First-principles data

GaAsO$_4$(1 1 0) surface [C222$_1$], 15.0 Å film
functional: LAK
ionization energy: 9.0 eV

CoAsO4 [Imma], (110) surface, 8.0 Å film
functional: HSE06 hybrid DFT
ionization energy: 7.9 eV